DFT results

* ScHf₄Ti₄N₁₁ (#2): r²SCAN average volume per atom 11 A^3/atom
* MgZn₂O₃ (#186): the study of doping limits (r2SCAN, against HSE06's band edges) n-type doping limit below the conduction band minimum -1.44 eV, p-type doping limit above the VBM 0.17 eV
* OsAsP (#31): r2SCANh magnetic moment 0.0 μ_B/atom
* CaBAsO₅ (#14): r²SCAN theoretical band gap 4.0 eV
* ZnReSiO₂N₂ (#8): GGA-PBEsol heat of formation -1.2 eV/atom
* Ti2TcAl (Pmma): GGA-PBEsol theoretical band gap 0.0 eV
* argyrodite Cu₈SiS₆: a search for surface states (r2SCAN) theoretical in-gap extent of unoccupied surface states below the bulk CBM 0.00 eV, theoretical extent of occupied surface states into the band gap 0.07 eV, theoretical total in-gap energy width of surface states 0.07 eV
* BeAlF₅ (#85), (001) surface: r²SCAN surface energy γ 0.6 J/m²